Task: estimate the RPBE//rev-vdW-DF2 result for the reaction OH* → H* + O* on Si-terminated tetragonal MoSi2(112) precovered with 14.5 O per nm² (supercell area of 1.24 nm²) (remark: the surface itself rearranges; the layer rearranges into a lower form than its reference; the layer has a lower arrangement that the search missed; counts from the reactant's rearranged layer; the top may be too high, as its layer is in a higher form than the reactant's; may include a further rebuilding of the surface).
Answer: reaction barrier measured from the adsorbed reactant 1.42 eV

Task: estimate the optB88-vdW//rev-vdW-DF2 result for Al–ligand bond scission on Al-terminated Al₃Ti(110) (Al(CH₃CH(CH₃)O)(C₂H₅)* → Al(C₂H₅)* + CH₃CH(CH₃)O*) (remark: the same calculation in rev-vdW-DF2 missed its lab check; the saddle has no imaginary mode on a rigid slab).
Answer: reaction barrier measured from the adsorbed reactant 0.53 eV

Task: estimate the RPBE//rev-vdW-DF2 result for W(CH₃C(CH₂)(CH₃)N)((CH₃)₃CN)(ads) → W((CH₃)₃CN)(ads) + CH₃C(CH₂)(CH₃)N(ads) on W(110) (remark: a ligand is bound by another atom than usual).
Answer: reaction barrier measured from the adsorbed reactant 0.40 eV

Task: estimate the optB88-vdW//rev-vdW-DF2 result for the reaction CNH2* → NH2* + C* on Si-terminated PtSi(011) (axes b < a < c) (remark: the same calculation in rev-vdW-DF2 missed its lab check; the surface itself rearranges; a much lower path may exist).
Answer: reaction barrier measured from the adsorbed reactant 1.70 eV